PBEsol gives interstitial W (W_i) diffusion in diamond cubic Si (#227) (path: the lowest for long-range travel, charge +1) (remark: a change of spin could lower the barrier; the same calculation in r2SCAN missed its lab check) a ΔVm (> 0 if the migration barrier rises under compression) of 12.3 Å³, a ∂Em/∂ε_biax in the (001) plane, tensile strain positive of -87 meV/%, a minimum strain derivative of the migration barrier over orientations, uniaxial stress along [110] (tensile strain positive) of -67 meV/% and a max. dE_m/dε over orientations (uniaxial stress ∥ [110], tensile ε > 0) of -14 meV/%.

PBEsol gives vacancy-mediated P diffusion on the Si sublattice in 4H-SiC (path: the lowest for long-range travel within one plane, charge -2) (remark: a rival form or path lies close; not checked against measurements) a ΔVm (> 0 if the migration barrier rises under compression) of -1.4 Å³.

HSE06 gives Ga migration by the interstitial mechanism in alpha-Al2O3 (R-3c) (path: the lowest for long-range travel, charge +3) (remark: a rival form or path lies close; not checked against measurements) a ΔVm (> 0 if the migration barrier rises under compression) of 6.8 Å³, a ∂Em/∂ε_biax in the (001) plane, tensile strain positive of 59 meV/%, a minimum strain derivative of the migration barrier over orientations, uniaxial stress along [100] (tensile strain positive) of -15 meV/% and a max. dE_m/dε over orientations (uniaxial stress ∥ [100], tensile ε > 0) of 62 meV/%.

PBEsol predicts that Ge migration by the interstitial mechanism in zinc-blende InP (F-43m) (path: the lowest for long-range travel, charge +2) (remark: the same calculation in r2SCAN missed its lab check) has a ΔVm (> 0 if the migration barrier rises under compression) of 2.9 Å³, a ∂Em/∂ε_biax in the (001) plane, tensile strain positive of -11 meV/%, a minimum strain derivative of the migration barrier over orientations, uniaxial stress along [110] (tensile strain positive) of -31 meV/% and a max. dE_m/dε over orientations (uniaxial stress ∥ [110], tensile ε > 0) of 20 meV/%.

RPBE gives vacancy-mediated Zn diffusion on the Mo sublattice in cubic Mo (#229) (path: the lowest for long-range travel) (remark: the same calculation in PBEsol missed its lab check) a ΔVm (> 0 if the migration barrier rises under compression) of 0.5 Å³, a minimum ∂Em/∂ε_biax over orientations, (110) plane, tensile strain positive of -46 meV/%, a strain derivative of the migration barrier for biaxial strain in the (110) plane (tensile positive), maximum over orientations of 34 meV/%, a minimum strain derivative of the migration barrier over orientations, uniaxial stress along [100] (tensile strain positive) of -6 meV/% and a max. dE_m/dε over orientations (uniaxial stress ∥ [100], tensile ε > 0) of 0 meV/%.

PBEsol predicts that vacancy-mediated S diffusion on the O sublattice in ferroelectric orthorhombic HfO2 (path: the lowest for long-range travel along one line, charge +2) (remark: a rival form or path lies close; not checked against measurements) has a ΔVm (> 0 if the migration barrier rises under compression) of 4.6 Å³, a ∂Em/∂ε_biax in the (001) plane, tensile strain positive of -179 meV/% and a slope of the hopping barrier versus tensile strain for uniaxial loading along [100] of -80 meV/%.

PBEsol gives vacancy-mediated In diffusion on the La sublattice in hexagonal La2O3 (path: the lowest for long-range travel within one plane, charge -3) (remark: a rival form or path lies close; not checked against measurements) a ΔVm (> 0 if the migration barrier rises under compression) of 2.4 Å³, a ∂Em/∂ε_biax in the (001) plane, tensile strain positive of 124 meV/%, a minimum strain derivative of the migration barrier over orientations, uniaxial stress along [100] (tensile strain positive) of -20 meV/% and a max. dE_m/dε over orientations (uniaxial stress ∥ [100], tensile ε > 0) of 94 meV/%.

PBEsol gives interstitial Co (Co_i) diffusion in bixbyite In2O3 (path: the lowest for long-range travel, charge +2) (remark: a rival form or path lies close; not checked against measurements) a ΔVm (> 0 if the migration barrier rises under compression) of 5.4 Å³.